Simulation summary

Task: estimate the HSE06 result for a perovskite CaSnO₃(100) slab (11.4 Å thick layer).
Answer: surface energy 1.36 J/m2

Q: What does LAK give for a KNa₂VSe₄(100) slab (space group I4̄2m) (11.2 Å thick layer) (remark: doubtful: it includes the strain energy of another functional's geometry)?
A: The surface energy is 0.27 J/m2.

Q: What does optB88-vdW give for a K₂Cd₃SnP₄(010) slab (space group Cm) (6.4 Å thick layer) (remark: doubtful: it includes the strain energy of another functional's geometry)?
A: The surface energy is 0.60 J/m2.

Q: What does PBEsol give for an InAlAs₂(112̄0) slab (space group P3m1) (4.1 Å thick layer)?
A: The surface energy is 0.52 J/m2.